DFT results

Compound  System  Theory  Remark  Change from the bulk in the spacing between cation layers 1 and 2 (counted from the surface, mean of both faces) [%]  Change from the bulk in the spacing between cation layers 2 and 3 (counted from the surface, mean of both faces) [%]  Change from the bulk in the spacing between cation layers 3 and 4 (counted from the surface, mean of both faces) [%]  Change from the bulk in the spacing between cation layers 4 and 5 (counted from the surface, mean of both faces) [%]
vacuum-separated HfO$_2$ (-101) slab containing 8 cation layers and constructed from the monoclinic structure (space group P21/c)  1 O per face in a 35 Å² surface unit cell, each replaced with 2 F  r2SCAN+rVV10  not checked against measurements  -6.4  4.0  0.5  0.1